DFT results

We ran r²SCAN on La$_2$ScPt$_4$Sn$_3$ (P$\bar{4}$m2, no. 115) and found that its lanthanum electric field gradient (V$_{zz}$) is 5.46 ×10²¹ V/m², its η of the EFG at La is 0.02, its absolute value of the nuclear quadrupole coupling constant of lanthanum is 27.2 MHz, its maximum lanthanum nuclear quadrupole resonance (NQR) frequency is 5.82 MHz, its scandium electric field gradient (V$_{zz}$) is 3.76 ×10²¹ V/m² and its η of the EFG at Sc is 0.00. When La$_2$Ge$_2$Te (R$\bar{3}$m, no. 166) is calculated with r2SCAN+rVV10, the bulk modulus is 63 GPa. We ran r2SCAN+U on Lu$_2$NiGeO$_6$ (R$\bar{3}$, no. 148) and found that its θ$_{CW}$ is -8.5 K. When BaCuGe (P213) is calculated with r²SCAN, the volume-normalised absorption cross-section of a small spherical particle in water over 400–700 nm is 16 μm²/μm³ and the volume-normalised absorption cross-section of a small spherical particle in water over 700–1350 nm is 6.8 μm²/μm³.